DFT results

AgBiOSe (P4/nmm) (+1.5% biaxial strain in the (110) plane) was studied in SevenNet-l3i5+D3(BJ) (machine-learned potential) (remark: without LO-TO splitting), where its highest phonon wavenumber at q = 0 (without LO–TO splitting) equals 437 cm⁻¹.

monoclinic Zn2PbSeTe2 (Cm, No. 8) was studied in PBEsol (remark: without LO-TO splitting), where its highest phonon wavenumber at q = 0 (without LO–TO splitting) equals 220 cm⁻¹.

Within r²SCANh, monoclinic Nb2Cu4TlKS8 (Pm, No. 6) (remark: doubtful: it includes the strain energy of another functional's geometry) is found to have a mixing energy relative to KCu2NbS4 and TlCu2NbS4 in the Ama2 structure of -0.756 meV per atom.

MnFe2Co3 (P4/mmm) (-1.2% biaxial strain in the (110) plane) was studied in HISS, where its calculated bandgap energy equals 0.00 eV.

monoclinic Hg3BeMg2Se3Te3 (Cm, No. 8) was studied in HSE06, where its density equals 6.105 g/cc, its mean nearest-neighbour (NN) spacing equals 2.563 Å, its cell length a equals 7.514 Å, its lattice parameter b equals 13.05 Å, its cell parameter along the c axis equals 7.527 Å and its lattice angle β of the conventional cell equals 109.4 °.

trigonal Zn2BeTe3 (P3m1, No. 156) (at 1.5 GPa) was studied in PBEsol (remark: without LO-TO splitting), where its highest phonon wavenumber at q = 0 (without LO–TO splitting) equals 481 cm⁻¹.

triclinic ZnMg3Cd2Te6 (P1, No. 1) was studied in MACE-MPA-0 (machine-learned potential), where its average volume per atom equals 34.4 Å3/atom.

orthorhombic Pd3Nb2 (Immm, No. 71) was studied in r²SCAN (remark: without LO-TO splitting), where its highest phonon wavenumber at q = 0 (without LO–TO splitting) equals 208 cm⁻¹.

Ta4Mo (R-3m) was studied in HSE03, where its wavenumber of the lowest-lying optical phonon at the Brillouin zone centre (negative if imaginary) equals 122.1 cm⁻¹.

Within HSE06, rhombohedral AuLi3Cl4 (R3m, No. 160) is found to have a formation energy of -1.46 eV/atom.

Within PBEsol, 4H-carborundum (+2.4% uniaxial strain along [11-20], other dimensions held) is found to have an E_strain of 8.685 meV per atom and a longitudinal stress in uniaxial tension (+) or compression (−) of 11.19 GPa.

TiSi3Ge4 (Pm) was studied in r²SCAN, where its density of electronic states g(E) within roughly 0.2 eV on either side of the Fermi level equals 0.280 states/eV per atom.

Within PBEsol+SOC, tetragonal NiPdFe (I4mm, No. 107) is found to have a density of electronic states g(E) within roughly 0.2 eV on either side of the Fermi level of 0.785 states/eV per atom, a largest atomic spin magnetic moment of 2.784 Bohr magnetons and a max. abs. orbital moment on a single atom of 0.058 Bohr magnetons.

Within PBEsol, cubic Tl4As3Bi (P-43m, No. 215) is found to have a formation energy of 0.20 eV/atom.

hexagonal CdCuAs (P6_3mc, No. 186) was studied in r²SCAN, where its average volume per atom equals 20.8 Å3/atom.

orthorhombic Ni5Mn (Cmmm, No. 65) (+3.38% shear strain between [100] and [010]) was studied in r²SCAN, where its mean nearest-neighbour (NN) spacing equals 2.435 Å, its minimum distance from Mn to its nearest neighbors equals 2.460 Å and its longest center-to-vertex distance in the Mn coordination polyhedron equals 2.545 Å.

Ni4ZnAs3 (P-6m2) was studied in PET-OMat-S (machine-learned potential), where its formation energy equals -0.22 eV/atom.

wurtzite magnesium telluride (-0.75% biaxial strain in the (0001) plane) was studied in PBEsol, where its E_strain equals 0.710 meV per atom and its half-trace of the in-plane stress tensor (compression negative) equals -0.447 GPa.

tetragonal PtTi2 (I4/mmm, No. 139) was studied in PET-OMat-S (machine-learned potential), where its elastic constant C44 equals 82.22 GPa, its Poisson's ratio νH in the Hill approximation equals 0.326, its polycrystalline longitudinal sound velocity equals 4.801 km s⁻¹, its shear sound speed (polycrystalline) equals 2.440 km s⁻¹ and its elastic-constant Debye temperature TD equals 322.8 K.

trigonal AlIn5P4As2 (P3m1, No. 156) (+2.4% biaxial strain in the (0001) plane) was studied in evGW0@r²SCAN, where its calculated bandgap energy equals 1.13 eV.

trigonal InGa2Sb2 (P-3m1, No. 164) was studied in r²SCAN, where its electrical resistivity at 300 K equals 35.5 micro-ohm cm.

Within PET-OMAD-S (machine-learned potential), orthorhombic AuNb4 (Fmmm, No. 69) is found to have an incompressibility of 161 GPa.

hexagonal ScYCSe (P-6m2, No. 187) was studied in LDA, where its density of electronic states g(E) within roughly 0.2 eV on either side of the Fermi level equals 0.097 states/eV per atom.

hexagonal WZrGe (P-62m, No. 189) was studied in r²SCAN, where its density of electronic states g(E) within roughly 0.2 eV on either side of the Fermi level equals 1.020 states/eV per atom.